{"compound": "K2MnCl4", "space_group": "P21/c", "method": "r2SCAN+U+rVV10", "Mn atomic magnetic moment μ(Mn) [μB]": 4.32}
{"compound": "tetragonal Zr2MnAg", "space_group": "P4/mmm, tetragonal", "method": "r2SCAN", "Zr atomic magnetic moment μ(Zr) [μB]": -0.51, "Mn atomic magnetic moment μ(Mn) [μB]": 3.62}
{"compound": "rhombohedral Co4AlGe3", "space_group": "R3, rhombohedral", "method": "r2SCAN", "Al atomic magnetic moment μ(Al) [μB]": -0.04}
{"compound": "monoclinic Mn2CrS6", "space_group": "C2/m, monoclinic", "method": "r2SCAN+rVV10", "Mn atomic magnetic moment μ(Mn) [μB]": 3.01, "Cr atomic magnetic moment μ(Cr) [μB]": 2.56}